DFT-r2SCAN predicts that an O atom (bonded to 1 In, 1 Ga and 2 Zn; 3.07 Å from the defect) at an O vacancy holding one H (charge -1; as H on metal; the missing O was bonded to 2 In, 1 Ga and 1 Zn; nearest metals Zn at 1.9 Å, Ga at 2.0 Å, In at 2.6 Å, In at 2.8 Å and Ga at 3.2 Å) in low-density amorphous InGaZnO4 (5.53 g/cm³) (remark: such values missed their lab check; a learned potential made the glass; metals trap two of the electrons, and in HSE06 such forms are almost never as stable as charge +1) has a ¹⁷O QCC (C_Q) of -1.42 MHz and an electric-field-gradient (EFG) asymmetry η of 0.83.